Simulation summary

When the gas-phase protolysis Pt(MeCp)(CH3)3 + CH3OH → Pt(CH3O)(MeCp)(CH3)2 + CH4 is calculated with ωB97M-V//ωB97X-D3(BJ) (remark: this method missed its lab check on activation energies), the activation enthalpy at 298 K (from separated reactants, singlet path) is 179.1 kJ/mol. We ran ωB97M(2)//PBE0-D3(BJ) on the gas-phase reaction Hacac → CH3CCC(CH3)O + H2O (Hacac: acetylacetone (enol)) (remark: the same calculation in ωB97M-V missed its lab check on main-group barriers) and found that its activation enthalpy at 298 K (one step) is 370.2 kJ/mol. We ran CCSD(T)//PBE0-D3(BJ) on the gas-phase reaction GaH2(NCO) → GaH + HNCO (remark: not checked against measurements) and found that its activation enthalpy at 298 K (one step) is 248.8 kJ/mol. We ran CCSD(T)//ωB97M-V on the gas-phase reaction SbH2Cl → SbH + HCl (remark: not checked against measurements; the products need a change of spin) and found that its activation enthalpy at 298 K (one step) is 203.1 kJ/mol. We ran RPBE//PBE0-D3(BJ) on the gas-phase reaction HMe-amd → CH3NCCH2 + CH3NH2 (HMe-amd: N,N'-dimethylacetamidine) (remark: the same calculation in ωB97M-V missed its lab check on main-group barriers) and found that its activation enthalpy at 298 K (one step) is 285.5 kJ/mol. We ran CCSD(T)//PBE0-D3(BJ) on the gas-phase reaction BCl2(NEt2) → BCl2(NHEt) + C2H4 (remark: not checked against measurements) and found that its activation enthalpy at 298 K (one step) is 347.7 kJ/mol. We ran r2SCAN-D4//ωB97X-D3(BJ) on the gas-phase reaction Al(CH3CH(CH3)O)(CH3)2 + SiH3OH → Al(CH3CH(CH3)O)(OSiH3)(CH3) + CH4 (second reactant: a molecular model of a lone silanol, in its smallest model; surface modeled: silica) (remark: not checked against measurements) and found that its activation enthalpy at 298 K (from separated reactants, singlet path) is -35.3 kJ/mol. We ran CCSD(T)//PBE0-D3(BJ) on the gas-phase reaction Al(OtBu)3 → Al(OH)(OtBu)2 + Me2C=CH2 (remark: not checked against measurements) and found that its activation enthalpy at 298 K (one step) is 257.1 kJ/mol. We ran r2SCAN+rVV10//PBE0-D3(BJ) on the gas-phase reaction SiH3OCH(CH2N(CH3)2)(CH3) → SiHOCH(CH2N(CH3)2)(CH3) + H2 (remark: the same calculation in ωB97M-V missed its lab check on main-group barriers) and found that its activation enthalpy at 298 K (one step) is 235.6 kJ/mol. We ran PBE0-D3(BJ) on the gas-phase reaction Te(NiPr2)2 → TeH(NiPr2) + iPrN=CMe2 (remark: not checked against measurements) and found that its activation enthalpy at 298 K (one step) is 171.3 kJ/mol and its activation entropy at 298 K and 1 bar (one step) is -4 J/(mol K). When the gas-phase reaction BMe2(O2CH) → BHMe2 + CO2 is calculated with r2SCAN-D4//PBE0-D3(BJ) (remark: not checked against measurements), the activation enthalpy at 298 K (one step) is 125.5 kJ/mol. When WCl6 + AlI3 → WCl5I + AlClI2 (gas-phase ligand exchange) is calculated with ωB97M-V//ωB97X-D3(BJ) (remark: not checked against measurements), the activation enthalpy at 298 K (from separated reactants, singlet path) is 11.1 kJ/mol.